Simulation summary

the gas-phase oxidative addition IrCp + CH3OH → IrH(CH3O)Cp was studied in ωB97X-D3(BJ), where its Hirshfeld (stockholder) charge of iridium in the product equals 0.17 e.